First-principles data

[hybrid DFT (HSE06)] Na2HfI6, two-dimensional structure: CBM depth below vacuum = 3.8 eV
[DFT-PBEsol] tetragonal Cs2ZnF5 [P4/mmm], neutral Cs-site vacancy (VCs), periodic cell with 32 atoms (remark: doubtful: the average over energy may be far from the value at the Fermi level itself, and can even change the other way): near-Fermi-level density of states (DOS, window half-width ≈ 0.4 eV) = 0.734 states/eV per atom
[DFT-PBEsol] trigonal TaVN [P3m1], neutral vanadium-site vacancy (v(V)), 27-atom simulation cell, with respect to the elemental phases: E_f = 3.0 eV
[DFT (r2SCAN)] orthorhombic FeNiPt [Cmcm]: cell parameter a = 4.110 Å, unit-cell parameter b = 7.117 Å, c lattice constant = 5.266 Å, density ρ = 13.35 g/cc, mean nearest-neighbour (NN) spacing = 2.459 Å, mean Ni–neighbor distance (11 nearest neighbors) = 2.606 Å
[v2-sregTM] Zr3Au2In [P4/mmm]: near-Fermi-level density of states (DOS, window half-width ≈ 0.2 eV) = 0.893 states/eV per atom
[DFT-PBEsol] NbRh8 [I4/mmm]: average volume per atom = 14 Å³ per atom
[HSE06+D3(BJ)] hexagonal Ta2WVS8 [P-6m2], Nb dopant on a Ta site (Nb(Ta)), on 1 of 6 sublattice sites (remark: doubtful: it includes the strain energy of another functional's geometry): substitution energy = 0.0 eV
[r²SCAN+D3(BJ)] rhombohedral AlBAs2 [R3m]: E_form = -0.1 eV/atom
[rev-vdW-DF2] Sc4GeCBi [P21/m], neutral Ge interstitial, 28-atom cell, from the pure elements (remark: doubtful: it includes the strain energy of another functional's geometry): E_f = 0.8 eV
[v2-sregTM] KNa2YCl6 [R3], neutral Na vacancy (site 1 of 2), 30-atom cell: total magnetic moment per cell = 1.078 μB, largest single-site spin moment (m_max) = 0.168 μB
[r²SCAN+rVV10] orthorhombic Y4ON [F222]: theoretical bandgap = 0.0 eV
[BEEF-vdW] La3MnGaS7 [P63], Se substituting for S (site 1 of 3), 1 in 14 (remark: not the ground state): total magnetic moment per cell = 10 μB, largest single-site spin moment (m_max) = 4.264 μB
[hybrid DFT (HSE06)] monoclinic Sc2RhGeSi [C2/m]: near-Fermi-level density of states (DOS, window half-width ≈ 0.2 eV) = 0.382 states/eV per atom
[SevenNet-l3i5 (machine-learned potential)] orthorhombic Ta5Si3 [Fmmm], Pt dopant on a Ta site (PtTa) (site 1 of 3), on 1 of 20 sublattice sites: substitution energy = 0.6 eV
[PET-OMat-S (machine-learned potential)] Ti2NbC2N [I4mm]: shear modulus (VRH average) = 165.9 GPa, E_VRH = 412.0 GPa, elastic stiffness coefficient c11 = 490.5 GPa, elastic stiffness coefficient c12 = 184.5 GPa, elastic stiffness coefficient c13 = 131.7 GPa, elastic stiffness coefficient c33 = 519.7 GPa
[DFT (r2SCAN)] tetragonal MgLa2CBi [P4/mmm], In dopant on a Mg site (InMg), on 1 of 6 sublattice sites: near-Fermi-level density of states (DOS, window half-width ≈ 0.4 eV) = 0.410 states/eV per atom